PBE0-D4//rev-vdW-DF2 predicts that solid Cu(C15H21N2)2 (C15H21N2 has SMILES CN=C(C=C(C)[N-]CC(C)C)c1ccccc1) (crystalline molecular solid, C2/c symmetry, primitive-cell Z = 2) (remark: the same calculation in rev-vdW-DF2 missed its lab check on differences between like compounds; melting and decomposition are ignored; this method overstates metal-organics' vapor pressures, on average over tenfold) has a log10 of the vapor pressure in Pa (25 °C) of -4.8, a log10 of the vapor pressure in Pa (150 °C) of 2.9, a log10 of the vapor pressure in Pa (200 °C) of 4.9, a log10 of the vapor pressure in Pa (250 °C) of 6.4 and a sublimation temperature at a vapor pressure of 1 Torr of 405 K.
PBE0-D4//rev-vdW-DF2 gives solid Zr(C8H13O3)4 (C8H13O3 has SMILES CC([O-])=CC(=O)OC(C)(C)C) (crystalline molecular solid, I41/a symmetry, primitive-cell Z = 2) (remark: the same calculation in rev-vdW-DF2 missed its lab check on differences between like compounds; melting and decomposition are ignored; this method overstates metal-organics' vapor pressures, on average over tenfold; a very soft mode may overstate the entropy and pressure) a log10 of the vapor pressure in Pa (25 °C) of -6.4, a log10 of the vapor pressure in Pa (200 °C) of 4.0, a log10 of the vapor pressure in Pa (250 °C) of 5.7, a log10 of the vapor pressure in Pa (300 °C) of 7.1 and a sublimation temperature at a vapor pressure of 1 Torr of 428 K.
r²SCAN-D4//rev-vdW-DF2 gives solid Ru(C5Me5)2 (molecular crystal, space group Cmce, 2 formula units per primitive cell, hypothetical packing copied from the Fe analogue) (remark: the same calculation in rev-vdW-DF2 missed its lab check on differences between like compounds; melting and decomposition are ignored; this method overstates metal-organics' vapor pressures, on average over tenfold) a log10 of the vapor pressure in Pa (25 °C) of 0.2, a log10 of the vapor pressure in Pa (75 °C) of 2.5, a log10 of the vapor pressure in Pa (125 °C) of 4.1, a log10 of the vapor pressure in Pa (175 °C) of 5.4 and a sublimation temperature at a vapor pressure of 1 Torr of 339 K.
rev-vdW-DF2 predicts that crystalline NbOCl3 (infinite chains, sp. gr. P-421m, primitive cell containing 4 f.u.) (remark: this method missed its lab check on differences between like compounds; melting and decomposition are ignored; the crystal's vibrations may need more k-points; this functional's sublimation energies depend on the pseudopotentials) has a log10 of the vapor pressure in Pa (25 °C) of -4.9, a log10 of the vapor pressure in Pa (125 °C) of 0.2, a log10 of the vapor pressure in Pa (175 °C) of 1.9, a log10 of the vapor pressure in Pa (225 °C) of 3.2 and a sublimation temperature at a vapor pressure of 1 Torr of 455 K.
rev-vdW-DF2 predicts that crystalline HgCl2 (orthorhombic molecular crystal, Pnma (No. 62), Z = 4) (remark: this method missed its lab check on differences between like compounds; melting and decomposition are ignored; this functional's sublimation energies depend on the pseudopotentials) has a log10 of the vapor pressure in Pa (25 °C) of -0.2, a log10 of the vapor pressure in Pa (50 °C) of 0.8, a log10 of the vapor pressure in Pa (100 °C) of 2.4, a log10 of the vapor pressure in Pa (150 °C) of 3.6 and a sublimation temperature at a vapor pressure of 1 Torr of 364 K.
r²SCAN+rVV10//rev-vdW-DF2 gives solid Hf(C4H9Se)2(C5H5)2 (C4H9Se has SMILES CC(C)(C)[Se-]) (molecular crystal, space group P41212, 4 formula units per primitive cell, hypothetical packing copied from the Zr analogue) (remark: the same calculation in rev-vdW-DF2 missed its lab check on differences between like compounds; melting and decomposition are ignored) a log10 of the vapor pressure in Pa (25 °C) of -6.7, a log10 of the vapor pressure in Pa (150 °C) of 0.4, a log10 of the vapor pressure in Pa (200 °C) of 2.2, a log10 of the vapor pressure in Pa (250 °C) of 3.6 and a sublimation temperature at a vapor pressure of 1 Torr of 471 K.
r²SCAN-D4//rev-vdW-DF2 predicts that crystalline VOF3 (layered, space group P21/c, Z = 4 per primitive cell) (remark: the same calculation in rev-vdW-DF2 missed its lab check on differences between like compounds; melting and decomposition are ignored; the volume may be wrong, to judge by measurements) has a log10 of the vapor pressure in Pa (-150 °C) of -10.6, a log10 of the vapor pressure in Pa (-100 °C) of -3.1, a log10 of the vapor pressure in Pa (-50 °C) of 1.0, a log10 of the vapor pressure in Pa (25 °C) of 4.5 and a sublimation temperature at a vapor pressure of 1 Torr of 243 K.